DFT results

Calculations on an O atom (bonded to 1 In, 1 Ga and 1 Zn; to 2 In, 1 Ga and 1 Zn without the defect; 2.23 Å from the defect) at an O vacancy holding one H (charge -1; as H on metal; the missing O was bonded to 1 In and 2 Ga; nearest metals Ga at 1.7 Å, Ga at 1.8 Å, In at 2.5 Å, Ga at 3.4 Å and Zn at 3.4 Å) in InGaZnO$_{4}$ quenched into the amorphous state at 270 K ps⁻¹ with HSE06 on r2SCAN geometries (remark: such values missed their lab check; a learned potential made the glass; metals trap two of the electrons, and in HSE06 such forms are almost never as stable as charge +1; includes a lasting rearrangement of the glass) yield a ¹⁷O quadrupolar coupling constant C_Q of 5.90 MHz.